- bare (110) face of GaAs with −3.0% strain parallel to the surface, neutral C atom on As's site, 1.27 nm² cell: RPBE//r²SCAN+rVV10 (remark: r2SCAN+rVV10 missed its lab check) segregation energy, 6th atomic layer → first (top) atomic layer (negative = favourable) 0.79 eV, segregation energy from the sixth atomic layer to the second atomic layer, negative if favourable -0.05 eV, segregation energy, 6th atomic layer → 3rd atomic layer (negative = favourable) 0.20 eV, segregation energy from the sixth to the fourth atomic layer, negative if favourable -0.03 eV
- clean InSb(110), neutral Al atom on In's site, 1.80 nm² cell: rev-vdW-DF2//r²SCAN+rVV10 (remark: r2SCAN+rVV10 missed its lab check) segregation energy, 6th atomic layer → first (top) atomic layer (negative = favourable) 0.27 eV, segregation energy from the sixth atomic layer to the second atomic layer, negative if favourable 0.02 eV, segregation energy, 6th atomic layer → 3rd atomic layer (negative = favourable) -0.01 eV, segregation energy from the sixth to the fourth atomic layer, negative if favourable 0.00 eV
- bare GaSb(110), neutral Si atom on Sb's site, 1.58 nm² cell: RPBE//r²SCAN+rVV10 (remark: r2SCAN+rVV10 missed its lab check) segregation energy, 6th atomic layer → first (top) atomic layer (negative = favourable) 0.71 eV, segregation energy from the sixth atomic layer to the second atomic layer, negative if favourable 0.06 eV, segregation energy, 6th atomic layer → 3rd atomic layer (negative = favourable) 0.09 eV, segregation energy from the sixth to the fourth atomic layer, negative if favourable 0.00 eV
- bare InAs(110), neutral Mg atom on In's site, 1.57 nm² cell: r²SCAN+rVV10 (remark: this method missed its lab check) segregation energy, 6th atomic layer → first (top) atomic layer (negative = favourable) 0.05 eV, segregation energy from the sixth atomic layer to the second atomic layer, negative if favourable 0.06 eV, segregation energy, 6th atomic layer → 3rd atomic layer (negative = favourable) 0.01 eV, segregation energy from the sixth to the fourth atomic layer, negative if favourable -0.01 eV
- bare (110) face of GaAs with +3.0% strain parallel to the surface, neutral Si atom on Ga's site, 1.44 nm² cell: r²SCAN+rVV10 (remark: this method missed its lab check) segregation energy, 6th atomic layer → first (top) atomic layer (negative = favourable) -0.75 eV, segregation energy from the sixth atomic layer to the second atomic layer, negative if favourable -0.42 eV, segregation energy from the sixth to the fourth atomic layer, negative if favourable -0.15 eV
- bare InSb(110), neutral P atom on Sb's site, 1.80 nm² cell: RPBE//r²SCAN+rVV10 (remark: r2SCAN+rVV10 missed its lab check) segregation energy, 6th atomic layer → first (top) atomic layer (negative = favourable) 0.24 eV, segregation energy from the sixth atomic layer to the second atomic layer, negative if favourable -0.02 eV, segregation energy, 6th atomic layer → 3rd atomic layer (negative = favourable) 0.08 eV, segregation energy from the sixth to the fourth atomic layer, negative if favourable -0.01 eV
- bare AlSb(110), neutral As atom on Sb's site, 1.61 nm² cell: rev-vdW-DF2//r²SCAN+rVV10 (remark: r2SCAN+rVV10 missed its lab check) segregation energy, 6th atomic layer → first (top) atomic layer (negative = favourable) 0.14 eV, segregation energy from the sixth atomic layer to the second atomic layer, negative if favourable -0.02 eV, segregation energy, 6th atomic layer → 3rd atomic layer (negative = favourable) 0.05 eV, segregation energy from the sixth to the fourth atomic layer, negative if favourable 0.00 eV
- bare AlN(10-10), neutral Y atom on Al's site, 1.23 nm² cell: RPBE//r²SCAN+rVV10 (remark: r2SCAN+rVV10 missed its lab check) segregation energy, 6th atomic layer → first (top) atomic layer (negative = favourable) -2.36 eV, segregation energy from the sixth atomic layer to the second atomic layer, negative if favourable -0.44 eV, segregation energy from the sixth to the fourth atomic layer, negative if favourable -0.07 eV